Crystal; Case; Method; Remark; Result
non-crystalline In-Zn oxide of metal composition In:Zn = 5:1; O atom (bonded to 4 In at 2.12 to 2.29 Å), defect-free, quenched sample 1; LAK on r2SCAN geometries; "such values missed their lab check; a learned potential made the glass"; ¹⁷O C_Q 2.00 MHz
underdense amorphous InGaZnO₄ of density 4.75 g/cm³; "O vacancy holding two H (charge +1; as two H on metals; the missing O was bonded to 1 In and 3 Zn; nearest metals Zn at 1.8 Å, In at 2.0 Å, Zn at 2.1 Å, Zn at 3.0 Å and Zn at 3.1 Å)"; DFT (r2SCAN); "not checked against measurements; a learned potential made the glass; the structure isn't a minimum in HSE06; this form is never the stable one in HSE06"; "root-mean-square width of the entire electron spin resonance spectrum arising from indium, gallium and hydrogen hyperfine interactions 28.4 mT; rms width of the whole ESR spectrum from In, Ga and H hyperfine coupling with the dominant nucleus omitted 19.7 mT; spin participation number divided by the number of atoms in the cell (N ≈ 170) 0.026"